Ba2Fe2OS2F2 [I4/mmm], neutral S vacancy, 36-atom cell, from the pure elements / WC (remark: doubtful: it includes the strain energy of another functional's geometry) / defect formation energy 2.97 eV
Hf3ZrO [P1], P substituting for O (next to 5 Hf and 1 Zr), 1 in 6 / MACE-MPA-0 (machine-learned potential) / energy of substitution 4.36 eV
trigonal SnHf2Se6 [P-31m, #162], 2D sheet, 1 layer / rVV10 / ionization potential 5.92 eV
tetragonal ordered Ba0.25Ca0.75Se [P4/mmm, #123] / DFT-PBEsol / second-order elastic constant C13 16.95 GPa / second-order elastic constant C33 110.0 GPa / second-order elastic constant C44 21.66 GPa / Poisson's ratio (Hill) 0.245 / speed of sound (longitudinal, polycrystalline) 4.517 km s⁻¹ / transverse acoustic velocity vT in polycrystalline form 2.626 km s⁻¹
tetragonal Cu4RuY5 [P4/mmm, #123] / PET-OMAD-S (machine-learned potential) / frequency of the lowest Γ-point optical mode (negative values denote imaginary frequencies) 43.58 cm⁻¹
tetragonal NiCr4V5 [P4/mmm, #123], (101) slab, 11.3 Å film / DFT (LDA) / work function 3.76 eV
MoSi2-type AlAu2, Cr_{Al}, 1 in 9 / MACE-MPA-0 (machine-learned potential) / energy of substitution 1.09 eV
hexagonal RbBrCl2 [P63/mmc, #194], Te_{Br}, 1 in 8 / MACE-MPA-0 (machine-learned potential) / energy of substitution 0.37 eV
tetragonal CrMoV2 [P4/mmm, #123], neutral vanadium antisite on the Mo site, 32-atom cell / DFT-HSE06 / density of states N(E) averaged over approximately EF ± 0.4 eV 0.774 states/eV per atom
tetragonal Mn4ZrCaSi4 [P4/mmm, #123], Ga_{Si} (site 2 of 2), 1 in 16 / DFT-r2SCAN / density of states N(E) averaged over approximately EF ± 0.4 eV 0.485 states/eV per atom / net spin magnetisation per cell 37.5 μ_B / highest spin moment of any atom 2.708 μ_B
cubic magnesium hexafluorotitanate [Fm-3m, #225], Ca_{Mg}, 1 in 8 / vdW-DF3-opt2 (remark: doubtful: it includes the strain energy of another functional's geometry) / energy of substitution -1.17 eV
Pb2Sn4Se5Te [P3m1], Sb substituting for Sn (site 2 of 4), 1 in 12 / DFT-PBEsol / energy of substitution 0.94 eV
trigonal Mo3TaS3Se5 [P3m1, #156], Mo_{Se}⁰ (site 2 of 5), 36-atom cell / rev-vdW-DF2 / average outward breathing displacement of the defect's nearest neighbours -0.162 Å / largest atomic shift in the host crystal 0.162 Å
LaCoC2 [Amm2], (110) surface, 11.8 Å film / r2SCAN+rVV10 / surface formation energy 1.61 J m-2
hexagonal zirconium diselenide [P63mc, #186], 2D sheet, 3 layers / r2SCAN+rVV10 / average electron effective mass 0.40 m_e
trigonal ScYN2 [P-3m1, #164] / DFT (LDA) / theoretical gap between the highest occupied and lowest unoccupied levels 0.000 eV
tetragonal MgRbCsI4 [I4mm, #107] / DSH / theoretical band gap Eg 4.78 eV
orthorhombic B3P2N [Cmcm, #63] / r2SCAN+rVV10 (remark: doubtful: the cell and its end members may not have kept one structure) / mixing enthalpy with respect to P63/mmc BN and P63/mmc BP 151.4 meV atom⁻¹
TiIrCoSi [F-43m] / DFT-r2SCAN (remark: not the ground state) / volume 13.1 A^3/atom
tetragonal CoV7 [I4/mmm, #139], (100) slab, 4.1 Å film / DFT-PBEsol / density of states N(E) averaged over approximately EF ± 0.2 eV 1.652 states/eV per atom
tetragonal NaBTiO4 [I-4, #82] / DFT-r2SCAN / theoretical largest spacing between adjacent energy levels near the Fermi level 4.554 eV / theoretical gap between the highest occupied and lowest unoccupied levels 4.554 eV
CrNi5 [P-62m] / DFT-PBEsol / transverse acoustic velocity vT in polycrystalline form 3.113 km s⁻¹ / Debye temperature ΘD from the average sound velocity 476.4 K
rhombohedral NbTi2Zr2N5 [R3m, #160], V_{Zr}⁰ (site 2 of 2), 40-atom cell, from the pure elements / r2SCAN+SOC (remark: doubtful: the cells may differ in a second way, such as a distortion that only some of them made, so their differences needn't come from the stated change) / defect formation energy 2.38 eV
orthorhombic ordered Cd0.6Zn0.4S [Imm2, #44], (100) slab, 4.0 Å film / HSE12s / theoretical Eg^dir 3.400 eV